Computed values

## monoclinic C1 Ge1 Pb2 in Cm, #8
PW91 results
N(E) within ~0.4 eV of EF: 0.358 states/eV per atom

## orthorhombic LaTiO3
r2SCAN meta-GGA results
remark: doubtful: a missing or small moment may come from starting with too little spin, or none
N(E) within ~0.4 eV of EF: 0.456 states/eV per atom

## monoclinic Ag2 Au1 Cu2 In7 in P2, #3, (001) biaxial strain, ε = -3%
DFT-LDA results
N(E) within ~0.4 eV of EF: 0.351 states/eV per atom

## hexagonal Fe6 Ge3 Lu1 Si3 in P-6m2, #187, ↑↓↑↓ spin stacking of (0001) planes
DFT (PBE) results
N(E) within ~0.4 eV of EF: 0.741 states/eV per atom
largest local magnetic moment (spin contribution): 1.396 μ_B

## trigonal Al1 Hf2 N3 Ti2 in P-3m1, #164, (0001) biaxial strain, ε = +1.5%
WC results
N(E) within ~0.4 eV of EF: 0.307 states/eV per atom

## LaSb2 in Cmce, +2.4% biaxial strain in the (001) plane
DFT (PBE) results
remark: doubtful
N(E) within ~0.4 eV of EF: 0.426 states/eV per atom

## monoclinic Hf1 Si8 Ti1 Zr2 in Cm, #8, [001]–[010] shear strain: +4.5%
DFT-LDA results
N(E) within ~0.4 eV of EF: 0.272 states/eV per atom

## tetragonal Ge1 Mo1 Si7 W3 in I4mm, #107, +3% biaxial strain parallel to (110), zero out-of-plane strain
DFT (PBE) results
N(E) within ~0.4 eV of EF: 0.196 states/eV per atom
total energy per atom referenced to zero strain: 37.49 meV per atom
average in-plane stress (σxx + σyy)/2 (tensile > 0): 13.68 GPa

## tetragonal Fe in I4/mmm, #139
LAK results
N(E) within ~0.4 eV of EF: 1.062 states/eV per atom
largest local magnetic moment (spin contribution): 2.590 μ_B
expt.: Fe (γ, Fm-3m): ordered moment 0.7 μB (for Fe, neutron diffraction)

## orthorhombic ordered Hf0.5Zr0.5As2 in Pmn2_1, #31, (100) biaxial strain, ε = -3%
DFT (PBE) results
N(E) within ~0.4 eV of EF: 0.175 states/eV per atom

## monoclinic C1 Se4 Sn1 in C2, #5, at a pressure of 7.5 GPa
DFT (PBEsol) results
N(E) within ~0.4 eV of EF: 0.398 states/eV per atom

## orthorhombic Co2 Mo2 Si3 Ti1 in Cmcm, #63, at a pressure of 6 GPa
r²SCAN+rVV10 results
N(E) within ~0.4 eV of EF: 0.401 states/eV per atom

## TiNb5C3N3 in Cm
DFT (PBEsol) results
N(E) within ~0.4 eV of EF: 0.394 states/eV per atom

## trigonal Si2 Sn1 in P3m1, #156, (0001) biaxial strain, ε = -2.4%
DFT (PBEsol) results
N(E) within ~0.4 eV of EF: 0.204 states/eV per atom

## orthorhombic O8 V3 W1 in Cmmm, #65, at the lattice parameters of Nb3WO8
DFT (PBEsol) results
N(E) within ~0.4 eV of EF: 0.552 states/eV per atom
near-EF spin polarization: 68.50 %
largest local magnetic moment (spin contribution): 1.192 μ_B

## monoclinic C2 Ta1 W1 in C2/m, #12, [001]–[010] shear strain: +1.5%
r2SCAN meta-GGA results
N(E) within ~0.4 eV of EF: 0.367 states/eV per atom
total energy per atom referenced to zero strain: 0.478 meV per atom
stress in shear: 1.658 GPa

## cubic Eu1 Os4 Sb12 in Im-3, #204
PBEsol+U results
N(E) within ~0.4 eV of EF: 0.523 states/eV per atom
near-EF spin polarization: 3.90 %
largest local magnetic moment (spin contribution): 6.749 μ_B

## NbWTiVO8 in Cm
r2SCAN meta-GGA results
N(E) within ~0.4 eV of EF: 0.312 states/eV per atom
near-EF spin polarization: 24.71 %
largest local magnetic moment (spin contribution): 1.367 μ_B

## orthorhombic PdS2 in Pbca, #61, -1.5% biaxial strain parallel to (001), zero out-of-plane strain
rev-vdW-DF2 results
remark: doubtful
N(E) within ~0.4 eV of EF: 0.144 states/eV per atom

## hexagonal Mo2 Re1 S8 W1 in P-6m2, #187, +3% [11-20] uniaxial strain
rVV10 results
N(E) within ~0.4 eV of EF: 0.270 states/eV per atom

## Fe2CO in R-3m, spins ferromagnetic
DFT (PBEsol) results
N(E) within ~0.4 eV of EF: 0.857 states/eV per atom
near-EF spin polarization: -71.51 %
largest local magnetic moment (spin contribution): 1.854 μ_B

## rhombohedral Fe3 Li4 Ni1 O8 in R-3m, #166, (0001) biaxial strain, ε = -3.6%
DFT (PBEsol) results
N(E) within ~0.4 eV of EF: 0.593 states/eV per atom
near-EF spin polarization: -58.50 %
average in-plane stress (σxx + σyy)/2 (tensile > 0): -13.70 GPa

## orthorhombic Cr3 O8 Si1 in Pmmm, #47, +0.8% [001] uniaxial strain
DFT (PBEsol) results
N(E) within ~0.4 eV of EF: 0.329 states/eV per atom
near-EF spin polarization: 98.16 %
largest local magnetic moment (spin contribution): 2.110 μ_B

## orthorhombic Nb5 P6 Ta1 in Imm2, #44, (010) biaxial strain, ε = -1.2%
optB88-vdW results
N(E) within ~0.4 eV of EF: 0.252 states/eV per atom